RPBE//r2SCAN+rVV10 run on 4H-SiC(0001̄) surface with every top C atom bearing one H, once 2.0 H/nm² have been adsorbed, 0.98 nm² supercell (remark: a rebuilt layer, which a real surface needn't reach; on the hexagonally stacked one of this polytype's two terraces; r2SCAN+rVV10 missed its lab check on level shifts) finished: vacuum potential energy step change from the unmodified surface, relative to the deep-slab potential = 0.23 eV